Calculated properties

- K4MgW3O12 (space group P-1), (001) surface, ending in half a plane of K over O, from the bulk band edges: hybrid DFT (HSE06) ionization potential 6.73 eV
- tetragonal CuMgAs (space group P4/nmm): DFT (r2SCAN) shortest Cu–As bond length 2.54 angstrom, shortest Mg–As bond length 2.67 angstrom
- tetragonal GaAgGeS₄ (space group I-4), N atom occupying a S lattice site (N_S): r²SCAN with HSE06 band edges number of unpaired electrons in the +2 charge state 1, number of unpaired electrons in the +1 charge state 0.00, number of unpaired electrons in the 0 charge state 1, number of unpaired electrons in the -1 charge state 0.00
- orthorhombic CoSbS₃ (space group Pnma), Te atom occupying a Sb lattice site (Te_Sb): r²SCAN with HSE06 band edges (remark: further charges may be stable) photoluminescence linewidth at 300 K for recombination of a valence-band hole with the defect in charge state -1 0.29 eV
- Bi3ScO6 (space group R-3), N on O's site, site 18f at 0.02 0.17 0.88: r²SCAN with HSE06 band edges (remark: further charges may be stable) transition level ε(+/-) measured from the VBM 1.01 eV, transition level ε(+/-) measured down from the CBM 2.45 eV
- Bi2W2O9 (space group Pbcn), F on O's site, site 8d at 0.25 0.01 0.41, in the growth that favours it most: r²SCAN with HSE06 band edges (remark: further charges may be stable) defect formation energy E^f for a mid-gap Fermi level -0.69 eV
- cubic BaF₂ (space group Fm-3m), (331) surface plane, top layer F, then Ba, from the bulk band edges: DFT (r2SCAN) ionization potential 7.36 eV
- Cu2BeSnS4 (space group I-42m), Li on Be's site, in the growth that favours it most: r²SCAN with HSE06 band edges (remark: further charges may be stable) defect formation energy ΔHD,q (q = -1, EF = EV) 0.86 eV
- orthorhombic Sc₂SrS₄ (space group Pnma), F atom occupying a S lattice site (F_S), site 4c at 0.09 0.25 0.57: hybrid DFT (HSE06) transition level ε(+/0) measured from the VBM 2.30 eV, transition level ε(+/0) measured down from the CBM 0.03 eV
- orthorhombic Y₂SrS₄ (space group Pnma), Li atom occupying a Sr lattice site (Li_Sr), in the growth that favours it most: r²SCAN with HSE06 band edges (remark: further charges may be stable) defect formation energy E^f for a mid-gap Fermi level 0.41 eV
- M-YTaO4 (space group C2/c), Y on Ta's site: hybrid DFT (HSE06) (remark: further charges may be stable) transition level ε(0/-) measured from the VBM 0.76 eV, transition level ε(0/-) measured down from the CBM 4.96 eV, transition level ε(-/2-) measured from the VBM 1.33 eV, transition level ε(-/2-) measured down from the CBM 4.39 eV
- InGa3O6 (space group P-1), Ga vacancy, site 2i at 0.11 0.17 0.71, in the growth that favours it most: r²SCAN with HSE06 band edges defect formation energy ΔHD,q (q = +3, EF = EV) 1.78 eV, defect formation energy ΔHD,q (q = +2, EF = EV) 2.75 eV, defect formation energy ΔHD,q (q = +1, EF = EV) 4.04 eV, defect formation energy ΔHD,q (q = 0, EF = EV) 5.73 eV, defect formation energy ΔHD,q (q = -2, EF = EV) 9.69 eV, defect formation energy ΔHD,q (q = -3, EF = EV) 12.41 eV
- monoclinic BaTe₄O₉ (space group C2/c), La atom occupying a Ba lattice site (La_Ba): r²SCAN with HSE06 band edges transition level ε(+/-) measured from the VBM 3.13 eV, transition level ε(+/-) measured down from the CBM 1.17 eV
- strontianite (SrCO₃), Cl atom occupying an O lattice site (Cl_O), site 4c at 0.1 0.25 0.59: r²SCAN with HSE06 band edges transition level ε(+/0) measured from the VBM 3.26 eV, transition level ε(+/0) measured down from the CBM 3.18 eV, transition level ε(0/-) measured from the VBM 3.49 eV, transition level ε(0/-) measured down from the CBM 2.96 eV
- tetragonal Ba₉Ge₄O (space group I4/m), (110) surface plane, top layer Ba, then Ge, from the bulk band edges: DFT (r2SCAN) conduction band minimum below the vacuum level 1.70 eV
- monoclinic AlCs₃O₃ (space group P2₁/c), (110) surface plane, top layer Cs (out of CsO), then O, Cs (out of CsO), O, Cs, Al and 2 O, from the bulk band edges: DFT (r2SCAN) conduction band minimum below the vacuum level -0.76 eV
- CaAl2Si2-type Mg₂BaAs₂, Mg self-interstitial (Mgᵢ): DD-RSH-CAM (remark: further charges may be stable) transition level ε(2+/+) measured from the VBM 1.73 eV, transition level ε(2+/+) measured down from the CBM 0.10 eV, transition level ε(+/0) measured from the VBM 1.80 eV, transition level ε(+/0) measured down from the CBM 0.03 eV
- PuBr2F (space group P63/mmc): r²SCAN+rVV10 heat of formation -2.70 eV per atom
- cubic Al₂NiTi₃O (space group Fd-3m), (110) surface plane, top layer a half layer of Al, then Ti₂NiAl₂O: DFT (r2SCAN) E_vac − EF 3.94 eV
- hexagonal NbKS₂ (space group P6₃/mmc), (0001) surface plane, top layer a half layer of K, then S, from the bulk band edges: DFT (r2SCAN) conduction band minimum below the vacuum level 0.96 eV
- Ag2CdSiSe3S (space group Cm), (001) surface, ending in half a plane of Ag over Se, from the bulk band edges: hybrid DFT (HSE06) ionization potential 5.53 eV
- orthorhombic Cu₃Ge, dilute As impurity: DFT (r2SCAN) (remark: it replaces Ge) enthalpy of solution at saturation 0.31 eV, volume difference relative to the pure host 1.8 Å³ per solute atom
- monoclinic GaMgAgSe₃ (space group Cm), Sr atom occupying an Ag lattice site (Sr_Ag): hybrid DFT (HSE06) transition level ε(+/0) measured from the VBM 1.27 eV, transition level ε(+/0) measured down from the CBM 0.03 eV
- alpha-quartz SiO₂, N–Al defect pair (N_O–Al_Si): hybrid DFT (HSE06) (remark: shallow levels aren't counted) most negative stable charge state -2 e